DFT results

Task: estimate the MACE-MPA-0 (machine-learned potential) result for tetragonal CaHf2O6Pb (P4/mmm).
Answer: elastic tensor component C44 62.56 GPa, Poisson's ratio (Voigt–Reuss–Hill average) 0.289, longitudinal sound speed in the polycrystalline material 5.831 km/s, polycrystalline transverse sound velocity 3.177 km/s and θ_D from the mean sound velocity 437.1 K

Q: What does MACE-MPA-0 (machine-learned potential) give for cubic MoO6ReSr2 (Fm-3m)?
A: The minimum optical phonon frequency ω_min at the Γ point (imaginary modes negative) is -151.0 cm⁻¹.

Task: estimate the GLLB-SC result for trigonal Ge2Sc2Te5 (P-3m1).
Answer: orientationally averaged effective hole mass (harmonic average) 0.557 m₀

Task: estimate the PBE result for rhombohedral BaO3Ti (+1.2% biaxial strain in the (0001) plane).
Answer: minimum optical phonon frequency ω_min at the Γ point (imaginary modes negative) 139.9 cm⁻¹